Within HISS, CuScOS(101) (space group P4/nmm) (16.5-Å-thick slab) (remark: doubtful: the cells may differ in a second way, such as a distortion that only some of them made, so their differences needn't come from the stated change) is found to have a calculated Eg of 2.65 eV.
ordered Si0.5Ge0.5(100) (space group C2) (7.9 Å thick hydrogen-passivated film) was studied in DFT-HSE06, where its calculated Eg equals 2.39 eV. Experimentally, Si0.5Ge0.5 (alloy, amorphous) has an optical gap of 1.45 eV (film, hydrogenated a-Si,Ge:H, about 50 at.% Ge, glow discharge, Tauc plot).
Within DFT-HSE06, Rh2CaGe2 (space group I4/mmm) is found to have a calculated Eg of 0.00 eV.
Within DFT-HSE06, Sn2In2Ag5(010) (space group P-1) (15.2-Å-thick slab) is found to have a calculated Eg of 0.00 eV.
ordered In0.5Ga0.5Sb (space group Pmc2_1) was studied in MS0, where its calculated Eg equals 0.00 eV. In experiments on In0.5Ga0.5Sb (alloy, F-43m), the band gap is 0.43 eV.
Within DD-r²SCANH, GaAuZr (space group F-43m) is found to have a calculated Eg of 1.00 eV.
ordered MgSe0.5Te0.5(11-20) (space group P3m1) (8.8-Å-thick slab) was studied in DFT-PBEsol, where its calculated Eg equals 2.54 eV.
Within HISS, YAlC (space group Cmcm) is found to have a calculated Eg of 0.00 eV.
wurtzite-derived Mg2SbN3 (space group Cmc21) was studied in HSE12, where its calculated Eg equals 3.16 eV.
Ti4O5(001) (space group I4/m) (4.1-Å-thick slab) was studied in DFT-r2SCAN, where its calculated Eg equals 0.00 eV.
MnFeB3 (space group Cmcm) was studied in r²SCAN+rVV10, where its calculated Eg equals 0.00 eV.
Within DFT-HSE06, NiCoTi2Ge2 (space group Pmc2_1) is found to have a calculated Eg of 0.00 eV.